First-principles data

Q: What does r2SCAN+rVV10 give for a single Zn adatom on Al(111)?
A: The shortest interatomic distance to Al at the top of the lowest hopping barrier is 2.55 angstrom, the height above the topmost atom of the clean surface at the saddle point of the lowest-barrier hop is 1.99 angstrom and the Hirshfeld spin moment (absolute value) of the diffusing adatom at the top of the lowest hopping barrier is 0.00 μ_B.